crystal, symmetry, method, result
monoclinic rubidium cerium neodymium selenide Rb₃Ce₂NdSe₆, "C2/m, No. 12", r2SCAN+rVV10 shifted to the HSE06 gap, static index of refraction (electronic only) 2.06; ε_∞ 4.24; n(589 nm) 2.12; long-wavelength refractive-index anisotropy 0.095; refractive-index anisotropy at 589 nm 0.111; Abbe number 23
rhombohedral thallium scandium neptunium telluride Tl₄Sc₃NpTe₈, "R3̄m, No. 166", r2SCAN+rVV10 shifted to the HSE06 gap, static index of refraction (electronic only) 3.30; ε_∞ 10.9; n(589 nm) 3.65; long-wavelength refractive-index anisotropy 0.027; refractive-index anisotropy at 589 nm 0.712; optical absorption edge at 1 μm⁻¹ (direct transitions only) 1.23 eV
triclinic C₁₇H₁₅ClO₅, "P1̄, No. 2", r2SCAN+rVV10 shifted to the HSE06 gap, static index of refraction (electronic only) 1.79; ε_∞ 3.19; n(589 nm) 1.84; long-wavelength refractive-index anisotropy 0.377; refractive-index anisotropy at 589 nm 0.449; Abbe number 17
monoclinic FeMg₂SbO₆, "P2₁/m, No. 11", r2SCAN+U shifted to the HSE06 gap, static index of refraction (electronic only) 1.98; ε_∞ 3.92; n(589 nm) 2.04; long-wavelength refractive-index anisotropy 0.056; refractive-index anisotropy at 589 nm 0.074; Abbe number 23
rhombohedral rubidium sodium cerium sulfide Rb₃NaCe₃S₈, "R3̄m, No. 166", r2SCAN+rVV10 shifted to the HSE06 gap, static index of refraction (electronic only) 2.29; ε_∞ 5.23; n(589 nm) 2.81; long-wavelength refractive-index anisotropy 0.254; refractive-index anisotropy at 589 nm 0.693; optical absorption edge at 1 μm⁻¹ (direct transitions only) 2.10 eV
rhombohedral rubidium europium chloride RbEuCl₃, "R3c, No. 161", r2SCAN+rVV10 shifted to the HSE06 gap, static index of refraction (electronic only) 1.63; ε_∞ 2.65; n(589 nm) 1.66; long-wavelength refractive-index anisotropy 0.011; refractive-index anisotropy at 589 nm 0.012; Abbe number 26
orthorhombic bismuth molybdenum oxide BiMoO₄, "Pnc2, No. 30", r2SCAN+U shifted to the HSE06 gap, static index of refraction (electronic only) 2.63; ε_∞ 6.94; n(589 nm) 2.73; long-wavelength refractive-index anisotropy 0.242; refractive-index anisotropy at 589 nm 0.460; optical absorption edge at 1 μm⁻¹ (direct transitions only) 1.49 eV
monoclinic calcium iron oxide Ca₄FeO₅, "C2/m, No. 12", r2SCAN+U shifted to the HSE06 gap, static index of refraction (electronic only) 1.91; ε_∞ 3.66; n(589 nm) 1.95; long-wavelength refractive-index anisotropy 0.010; refractive-index anisotropy at 589 nm 0.011; Abbe number 32
monoclinic cesium rubidium vanadium sulfide CsRbVS₃, "C2/m, No. 12", r2SCAN+rVV10 shifted to the HSE06 gap, static index of refraction (electronic only) 2.09; ε_∞ 4.37; n(589 nm) 2.27; long-wavelength refractive-index anisotropy 0.295; refractive-index anisotropy at 589 nm 0.482; optical absorption edge at 1 μm⁻¹ (direct transitions only) 2.16 eV
tetragonal holmium rhenium oxide Ho₂ReO₅, "I4/m, No. 87", r2SCAN shifted to the HSE06 gap, static index of refraction (electronic only) 2.35; ε_∞ 5.54; n(589 nm) 2.55; long-wavelength refractive-index anisotropy 0.214; refractive-index anisotropy at 589 nm 0.223; optical absorption edge at 1 μm⁻¹ (direct transitions only) 2.04 eV
rhombohedral NiS₂O₈, "R3, No. 146", r2SCAN+U shifted to the HSE06 gap, static index of refraction (electronic only) 1.88; ε_∞ 3.53; n(589 nm) 1.84; long-wavelength refractive-index anisotropy 0.034; refractive-index anisotropy at 589 nm 0.044; optical absorption edge at 1 μm⁻¹ (direct transitions only) 1.65 eV
monoclinic strontium neodymium bismuth oxide Sr₂NdBiO₆, "P2₁/c, No. 14", r2SCAN shifted to the HSE06 gap, static index of refraction (electronic only) 1.99; ε_∞ 3.96; n(589 nm) 2.05; long-wavelength refractive-index anisotropy 0.017; refractive-index anisotropy at 589 nm 0.018; Abbe number 24